When an oxygen monovacancy in A-La2O3 (O site surrounded by 4 La atoms averaging 2.39 Å away, m_tot(q = -1) = 1 μB, m_tot(q = -2) = 2 μB, q = -1 not in its ground-state configuration) is calculated with HISS (remark: one charge is never the lowest (negative U); the spin is unsure; such values missed their lab check), the E_rel (q = -1, from the q = -2 geometry) is 0.82 eV, the dimensionless Huang–Rhys coupling constant S for the defect relaxing in charge state -1 from its charge -2 geometry is 25, the effective phonon energy ħΩ in charge state -1, along the -1/-2 configuration coordinate is 26 meV, the E_rel (q = -2, from the q = -1 geometry) is 0.77 eV, the dimensionless Huang–Rhys coupling constant S for the defect relaxing in charge state -2 from its charge -1 geometry is 24 and the effective phonon energy ħΩ in charge state -2, along the -1/-2 configuration coordinate is 23 meV. When a (001)-oriented ferroelectric KNbO3 film (P4mm) sandwiched between short-circuited TiN(001) electrodes (17 cation planes thick, ending in NbO2, rock-salt TiN strained to fit the film, abrupt single-domain model) is calculated with r²SCAN+rVV10 (remark: this method missed its lab check; the electrode is strained by up to 6.0%; sensitive to the k-mesh; carriers spilled into the film in r2SCAN+rVV10, so barriers and fields reflect a pinned band edge, not the interface; includes any change in the interface's bonding), the n-type SBH difference between polarization states (away from minus toward the electrode) is 0.03 eV, the change in electron barrier height on polarisation reversal (away from the electrode minus towards it, rescaled to a thick film) is 0.03 eV and the eff. screening length is 0.004 Å. We ran rev-vdW-DF2 + harmonic transition-state theory on inward migration of hydrogen at the Al/Ir-terminated (110) surface of IrAl (the most weakly bound atom of an adsorbed layer of 9.8 H atoms/nm² (5 per cell), with the others left on the surface, from its most stable site up to 2.15 Å deep to that 2.15 to 4.3 Å deep, no tunneling) (remark: not checked against measurements) and found that its lg(k/s⁻¹) at 200 °C is 5.1, its lg(k/s⁻¹) at 300 °C is 6.5 and its lg(k/s⁻¹) at 400 °C is 7.5. We ran r²SCAN+rVV10 on a free-standing (011) slab of polar orthorhombic (Pca21) HfO2 with 8 cation layers (P along c, adsorption of 2 OH⁻ on the P+ surface and 2 H⁺ on the P− surface per 37 Å²) (remark: not checked against measurements; includes the effect of the field from its faces' net charge; it may have no barrier to the lower form; only metastable) and found that its excess stress per surface in the direction of the 5.22 Å cell edge (positive values tensile) is -1.88 N/m, its excess stress per surface transverse to the 5.22 Å cell edge (positive values tensile) is 4.12 N/m and its magnitude of the excess stress σxy per face (x along the 5.22 Å cell edge) is 0.17 N/m. When an O atom (bonded to 1 In, 2 Ga and 1 Zn at 1.93 to 2.35 Å) in amorphous In-Ga-Zn oxide (In:Ga:Zn = 1:4:1) (defect-free, quenched sample 2) is calculated with DFT (r2SCAN) (remark: such values missed their lab check; a learned potential made the glass), the ¹⁷O QCC (C_Q) is -2.05 MHz and the electric field gradient asymmetry parameter is 0.34. When nitrogen replacing oxygen next to nitrogen replacing oxygen in monoclinic Ga2O3 (spin-1/2 center with net charge +1 and nearly C_2h symmetry, on one oxygen site with 3 Ga neighbors at 1.87 Å on average and another with 3 at 1.87 Å on average) is calculated with DD-PBE0 on HSE06 geometries (remark: this charge is never the stable one), the total gallium spin population is 0.09 electrons, the total nitrogen spin population is 0.77 electrons and the total oxygen spin population is 0.14 electrons. When the reaction cyclo[CH(CH2CH3)CH2CH2CH2CH2]* → cyclo[C(CH2CH3)CH2CH2CH2CH2]* + H* on Ru(10-11) is calculated with optB88-vdW//rev-vdW-DF2 (remark: the same calculation in rev-vdW-DF2 missed its lab check), the activation energy from the adsorbed reactant is 0.76 eV and the apparent activation energy relative to the gas-phase reactant is -0.28 eV. When heavily Al-doped 4H-SiC (P6_3mc) with 2.08% substitution on the Si sublattice (1.0×10²¹ cm⁻³) (charge-neutral periodic doping, hexagonal site bonded to 4 carbon atoms, cell fixed to the undoped r2SCAN lattice, dopant site symmetry 3m, no spin-orbit interaction) is calculated with LAK on r²SCAN geometries (remark: the same calculation in HSE06 missed its lab check; another form is close in energy, and other methods may prefer it), the theoretical doped-minus-undoped band gap difference using the host-like band edges is -0.011 eV. We ran hybrid DFT (HSE06) on phosphorus replacing aluminum in wurtzite AlN (charge -3, spin 1/2, about C1 symmetry, nucleus: Al with 4 N at 1.85 to 1.90 Å, 5.64 Å from the atom with the most spin) (remark: this charge is never the stable one; rough, as it's sensitive to the k-mesh; the isotropic part lacks core polarization) and found that its principal ²⁷Al hyperfine coupling of smallest magnitude is 8.98 MHz, its intermediate-magnitude principal component of A(²⁷Al) is 9.41 MHz and its largest-magnitude principal value of the ²⁷Al hyperfine tensor is 10.0 MHz. We ran DFT (r2SCAN) on magnesium diffusion via vacancies in WC [P-6m2] (substitutional on the W site, paired with V_W) (remark: this method missed its lab check; may not be converged with the cell's size) and found that its activation energy of diffusion at a fixed vacancy concentration is 2.79 eV. We ran r²SCAN with HSE06 band edges on nickel replacing indium in InAl7N8 [Cm] (alloy with ordered site occupancies) (remark: this method missed its lab check on levels) and found that its no-phonon line energy for hole trapping by the defect in charge state -1 is 2.72 eV, its relaxation energy E_rel (hole capture, initial charge -1) is 0.53 eV, its mean phonon energy Eph for capture of a hole by the -1 charge state is 78 meV, its lower limit on the Huang–Rhys factor for hole capture by a center of charge -1 is 6.8, its classical activation energy for non-radiative capture of a hole by the defect with charge -1 is 2.28 eV and its emission bandwidth at 300 K for hole capture by a center of charge -1 is 0.50 eV. We ran transition-state theory on HSE06-D3(BJ)//r²SCAN+rVV10 on the etch step (*O)2SiF2 + FNO(g) → (*O)SiF3 + *ONO (FNO breaking the Si-O back bond) on α-quartz SiO2(0001) at a coverage of 9.7 F nm⁻² (supercell cross-section 1.44 nm²) (remark: r2SCAN+rVV10 missed its lab check on barriers; a lower path may exist) and found that its log10 of the reaction rate per free site in s⁻¹ from the gas phase at 1 Torr and 25 °C is -13.0, its log10 of the reaction rate per free site in s⁻¹ from the gas phase at 1 Torr and 250 °C is -7.3, its log10 of the reaction rate per free site in s⁻¹ from the gas phase at 1 Torr and 600 °C is -4.0 and its log10 of the forward rate constant (s⁻¹) at 25 °C, starting from the adsorbed reactant is -3.9. We ran PBEsol on rescaled r²SCAN geometries on a suspended (001)-oriented film, 1.07 nm in thickness, of TiSi2 [Fddd] (a < b < c setting, 5 atomic layers thick, ordered H adlayer on the top surface at 5.1 atoms/nm², T = 300 K, transport along [100]) (remark: not checked against measurements) and found that its ballistic conductance per unit width is 5.52 G₀/nm, its specific ballistic conductance Gb/A is 0.403 ×10¹⁵ S/m², its Sharvin conductance per unit area relative to the bulk value is 0.599 and its conductivity relative to bulk at the same constant relaxation time is 0.388. We ran r²SCAN + SOC on Y3Cu4Sn4 [Immm] (r²SCAN geometry, a < b < c setting) and found that its areal ballistic conductance for transport normal to the (001) plane is 0.171 ×10¹⁵ S/m², its areal ballistic conductance for transport normal to the (100) plane is 0.263 ×10¹⁵ S/m², its areal ballistic conductance for transport normal to the (010) plane is 0.197 ×10¹⁵ S/m², its areal ballistic conductance for transport normal to the (110) plane is 0.262 ×10¹⁵ S/m², its areal ballistic conductance for transport normal to the (101) plane is 0.260 ×10¹⁵ S/m² and its areal ballistic conductance for transport normal to the (011) plane is 0.200 ×10¹⁵ S/m². When the elementary step SiFI3* → SiFI2* + I* on Si-terminated MoSi2(10-11) (hexagonal phase) is calculated with optB88-vdW//rev-vdW-DF2 (remark: the same calculation in rev-vdW-DF2 missed its lab check), the activation energy from the adsorbed reactant is 0.62 eV and the apparent activation energy relative to the gas-phase reactant is -0.20 eV. We ran ωB97M-V//ωB97X-D3(BJ) on gaseous Ir(CH3C(O)CHC(CH2)O)(CO)2 and found that its 2S+1 (ground state) is 2. We ran ωB97M-V/C-PCM//B3LYP-D4 on the aqueous-phase hydrolysis of the Si-O linkage by water in the Si(OH)3-OSi(OH)3 cluster representing SiO2 (model with 2 extra explicit waters, reacting associatively in pure water) (remark: this method missed its lab check; the change with temperature is unreliable) and found that its log10 of the reaction rate per bond in 1/s from the Eyring equation for pure water at 80 °C is -2.7 and its log10 of the reaction rate per bond in 1/s from the Eyring equation for pure water at 160 °C is -1.8. We ran ωB97M-V//ωB97X-D3(BJ) on the gas-phase dissociation BH2(NEtMe)⁺ → BH(NEtMe)⁺ + H (remark: not checked against measurements) and found that its energy change on dissociation at 0 K is 1.63 eV. When AlMe2Cl adsorbed on hydroxylated anatase TiO2(001), with 4.7 terminal OH per nm² (molecular adsorbate, areal density 0.78 nm⁻²) is calculated with HSE06-D3//r²SCAN+rVV10 (remark: not checked against measurements; the real surface's reconstruction is left out; counts from the monomer, though the vapour can be largely dimers; at best metastable, as a reacted form is lower in r2SCAN+rVV10), the binding energy to the surface (negative if bound) is -1.79 eV. When CH3CCCCH3* dissociation to CH3CCCCH2* + H* on the CoSi2(110) surface exposing both Co and Si is calculated with optB88-vdW//rev-vdW-DF2 (remark: not checked against measurements), the ΔE of reaction with adsorbates at infinite separation is 0.07 eV. When an O atom (bonded to 1 In and 2 Zn; 2.87 Å from the defect) at an O vacancy (charge +2; the missing O was bonded to 3 In and 1 Zn; nearest metals In at 2.1 Å, Zn at 2.5 Å, In at 2.6 Å, In at 2.6 Å and In at 3.5 Å) in amorphous In-Zn oxide (In:Zn = 1:1) is calculated with LAK on r²SCAN geometries (remark: such values missed their lab check; a learned potential made the glass; includes a lasting rearrangement of the glass; the sign means little, as η is near 1), the ¹⁷O QCC (C_Q) is 3.85 MHz. We ran hybrid DFT (HSE06) on a substitutional vanadium impurity in diamond cubic Si (charge state -1, 2 unpaired electrons) (remark: from a small supercell, whose images affect the defect strongly) and found that its d(V–Si) for the 4 closest Si atoms is 2.44 Å and its V–Si stretching force constant for the 4 nearest Si neighbors is 8.3 eV/Å². We ran ωB97M(2)//PBE0-D3(BJ) on the gas-phase reaction SiH3N(C(CH3)(NCH(CH3)2))(CH(CH3)2) → HiPr-amd + SiH2 (HiPr-amd: N,N'-diisopropylacetamidine) (remark: the same calculation in ωB97M-V missed its lab check on main-group barriers; the saddle lies below the separated products) and found that its ΔH‡ at 298 K for one step is 145.6 kJ mol⁻¹. We ran binary-encounter-Bethe (BEB) theory on Hartree-Fock orbitals with an ωB97M-V threshold on gaseous GaF2 (name: gallium difluoride) and found that its maximum total electron-impact ionization cross section is 4.60 Å².